DFT results

titanium(IV) sulfide (TiS$_{2}$) (R$\bar{3}$m) by r²SCAN+rVV10 (remark: has imaginary modes; may be too low, without LO-TO splitting) -> frequency of the highest phonon mode 401 cm-1
MgHg3Se4 (P-43m), electrons by r²SCAN + spin-orbit coupling (remark: The undoped crystal's own electrons and holes change the coefficient by 10 μV/K or more up to 10¹⁸ per cm³ at 600 K and up to 10¹⁹ at 900 K, and the second set's often at heavier doping and lower temperature too. Those values hang on the gap, and on giving electrons and holes the same relaxation time. r2SCAN usually makes a gap too narrow. HSE06 gives these bands a gap of 0.65 eV) -> maximum S²σ/τ at 900 K for abs(S) ≥ 100 μV/K 4.2 ×10¹⁰ W/(m K² s)
C36 NbZn2 (P63/mmc) by DFT-r2SCAN -> resistivity ρ at 300 K 36.0 uOhm cm
sodium cyanamide (Na$_{2}$CN$_{2}$) (C2/m) by DFT-r2SCAN -> frequency of the highest phonon mode 2152 cm-1, highest longitudinal-optic mode frequency at the Brillouin zone centre 2152 cm-1, phonon band centre 459 cm-1, θ$_{D}$ (from mean phonon frequency) 881 K, widest gap in the phonon density of states 700 cm-1, E$_{ZPE}$ 85.4 meV per atom